compound & case & functional & remark & result \\
\hline
thermal ABC-type ALD of CoAl (A = Co(CH$_2$CHCH$_2$)(CO)$_3$, B = AlI$_3$, C = H$_2$) on Al/Co-terminated CoAl(110) & doses: 10 Pa for 2 s then 100 Pa for 10 s then 100 Pa for 10 s, with 5 s purges & a mean-field microkinetic model on rev-vdW-DF2 (worse than guessing on published processes) & this model missed its lab check; growth from the precursor alone may be false; the model has no sink for the precursor's carbon, so any that stays limits growth; by-products leave only because the model's crowding weakens their binding; unlimited, CVD-like growth from an endless supply of gas, off the film's composition, with solid C favoured & net Al growth per cycle (200 °C) 0.085 atoms/nm² \\
Ni(CO)$_4$/AlH$_3$(N(CH$_3$)$_3$) thermal ALD process for NiAl on Al-terminated NiAl(100) & doses: 10 Pa for 2 s then 100 Pa for 10 s, with 5 s purges & a mean-field microkinetic model on optB88-vdW//rev-vdW-DF2 (worse than guessing on published processes) & this model missed its lab check; growth from the precursor alone may be false; the model has no sink for the precursor's carbon, so any that stays limits growth; saturation is unsure, as dense layers rebuild the surface; unlimited, CVD-like growth from an endless supply of gas, off the film's composition, with solid Al2O3 favoured; the co-reactant alone keeps depositing its own metal; not yet steady & net Al growth per cycle (400 °C) 1e+07 atoms/nm²; net Ni growth per cycle (400 °C) 2.3 atoms/nm² \\
thermal-mode ALD of Ni$_2$Al$_3$, step 1 Ni(CH$_2$CHCH$_2$)$_2$, step 2 AlI$_3$, step 3 H$_2$, on the Al-terminated Ni$_2$Al$_3$(10$\bar{1}$1) growth surface & doses: 10 Pa for 2 s then 100 Pa for 10 s then 100 Pa for 10 s, with 5 s purges & a mean-field microkinetic model on r2SCAN+rVV10//rev-vdW-DF2 (worse than guessing on published processes) & this model missed its lab check; growth from the precursor alone may be false; the precursor already loosens a ligand as it lands; the model has no sink for the precursor's carbon, so any that stays limits growth; saturation is unsure, as dense layers rebuild the surface; self-limited growth, off the film's composition, with solid C favoured; not yet steady & net Al growth per cycle (400 °C) 0.012 atoms/nm²; net Ni growth per cycle (400 °C) 0.33 atoms/nm² \\